Calculated properties

Q: What does isotropic Eliashberg theory in r²SCAN give for TiVTc2 (space group P4/mmm)?
A: The r2SCAN-based isotropic Migdal–Eliashberg critical temperature corrected for spin-orbit interaction where applicable is 0.6 K.

Q: What does r²SCAN give for Na2Mo2O7 (space group Cmce)?
A: The incompressibility is 51 GPa.

Q: What does r²SCAN+rVV10 give for the (021) surface plane of BaCu2O4 (space group Cmmm)?
A: The ionization potential is 5.27 eV.

Task: estimate the r²SCAN result for Mg2Ni9Ge8 (space group P6/mmm).
Answer: volume per atom 13.3 Å^3/atom